Calculated properties

gas-phase reaction SiF3(iPr-amd) → SiF3 + iPr-amd, iPr-amd: N,N'-diisopropylacetamidinato / a collision-limit estimate on PBE0-D3(BJ) (remark: not checked against measurements) / log10 of an upper bound on the high-pressure rate constant in s⁻¹ (200 °C) -29.1 / log10 of an upper bound on the high-pressure rate constant in s⁻¹ (300 °C) -20.4 / log10 of an upper bound on the high-pressure rate constant in s⁻¹ (400 °C) -14.4
gas-phase reaction SiF3CH3 → CH3 + SiF3 / ωB97M(2)//PBE0-D3(BJ) / reaction enthalpy at 298 K 431.2 kJ/mol
ZnInGaO4 [R3m], Ge on Zn's site, ordered model, charge +2, no free-carrier scattering, 1e20 defects/cm³, averaged over directions / PBEsol (partly with r²SCAN force constants) + T-matrix and Boltzmann transport (remark: the same calculation in r2SCAN missed its lab check on dopants that give free carriers; the defect's scattering is probably a little low; the real, disordered material conducts heat much less well; probably a little high, from the phonon mesh) / reduction of the lattice thermal conductivity at 300 K 14 % / added thermal resistivity at 300 K 6.9 m K/kW
O in place of one Si atom 0.5 Å below the Si-terminated tetragonal WSi2(112) surface, O relaxes off the site / RPBE on rescaled rev-vdW-DF2 geometries (remark: the same calculation in rev-vdW-DF2 missed its lab check on pure metals) / substitution energy (O taken from gaseous H2O minus H2, Si returned to solid Si) 0.30 eV / segregation energy (from the like site 4.4 Å deep, negative if this site is favored) -3.49 eV
gaseous ZnMe2(PH3), name: dimethyl(phosphine)zinc / B2GP-PLYP-D3(BJ)//ωB97X-D3(BJ) (remark: not checked against measurements) / vertical ionization energy 8.91 eV / adiabatic ionization energy 7.90 eV
bare, unpassivated (001) surface of the C54 polymorph of TiSi2, surface Ti atom (bonded to H and 8 Si; level with the adsorbate-free surface's top heavy atom) beside reacted GeH4 (split into GeH3 (on Si and Ti) and H (on Si and Ti)), areal coverage of 0.64 per square nanometer / r²SCAN ΔSCF on r²SCAN+rVV10 geometries (remark: its lab check passed, but had no case like this; the thin slab distorts; the surface is metastable, as it has a lower form; its calibration, in a metal, may not carry over; other products may be lower) / core-level Ti 2p3/2 binding energy (from the Fermi level, calibrated to one measured line) 453.89 eV
(Ca, Si)-codoped w-GaN with Ca on 16.7% and Si on 16.7% of cation sites, fully relaxed, one Ga32Ca8Si8N48 SQS, lowest unconstrained polarization switching pathway found for 48 f.u. / r²SCAN+rVV10 / volume per cation site (at the transition state) 23.91 Å³ / c/a ratio (at the transition state) 1.609 / calculated band gap (at the transition state) 1.7 eV
bare W(110), reaction Hf(NMe2)4 → C8H23HfN4* + H* (by C-H scission; Hf(NMe2)4 = tetrakis(dimethylamido)hafnium) at a full inhibitor layer of acetylacetone (enol) (bound by Hacac → C5H7O2* + ½ H2; 2.7 per nm²), less one molecule per cell,, 1.48 nm² cell / rev-vdW-DF2//r²SCAN+rVV10 (remark: not checked against measurements) / transition-state energy (relative to the separated reactants) -0.33 eV / activation barrier (from the adsorbed state) 0.40 eV / shift of the transition-state energy by the inhibitor (inhibited less uninhibited surface, each at its best site) 2.71 eV / reaction energy (from the separated reactants to the adsorbed products) -1.13 eV
gas-phase reaction TiBr4 + HI → TiBr3I + HBr / r²SCAN-D4//ωB97X-D3(BJ) (remark: the same calculation in ωB97M-V missed its lab check on transition metals' reaction enthalpies) / reaction enthalpy at 298 K 10.9 kJ/mol
F-43m GaAs containing 8.1×10²⁰ cm⁻³ of S_As defects (3.7% of As sites), periodically doped with neutral impurities, r2SCAN cell parameters from before doping, excluding SOC / HSE06 on r²SCAN geometries (remark: not checked against measurements) / band velocity relative to the undoped band's (corrected for the array's band folding, at the Fermi surface) 0.89 / spectral weight kept by the unfolded band (at the Fermi surface) 80 % / share of the band on S (at the Fermi surface) 7.0 % / share of the band on the replaced atom before doping (at the Fermi surface) 1.4 %
amorphous Ga-Zn oxide (Ga:Zn = 1:1), Zn atom (bonded to 4 O; 3.72 Å from the defect) at an O vacancy holding two H (charge 0; as two H on metals; the missing O was bonded to 2 Ga and 2 Zn; nearest metals Ga at 1.9 Å, Zn at 2.3 Å, Zn at 2.7 Å, Zn at 3.0 Å and Ga at 3.0 Å) / HSE06 on r²SCAN geometries (remark: such values missed their lab check; a learned potential made the glass) / quadrupole coupling C_Q of ⁶⁷Zn -13.6 MHz
brookite TiO2 with 2 Ca for Ti and 2 O vacancies in 8 formula units, fully optimized lattice, most stable atomic arrangement found / HSE06 on r²SCAN+rVV10 geometries (remark: the same calculation in r2SCAN+rVV10 missed its lab check; the rutile cell is probably only metastable; the rutile cell is partly reconstructed; the brookite cell is probably only metastable; the brookite cell is partly reconstructed; these methods wrongly put other TiO2 phases below rutile; the brookite cell's phonons weren't tested) / energy relative to the rutile phase -138.4 meV per formula unit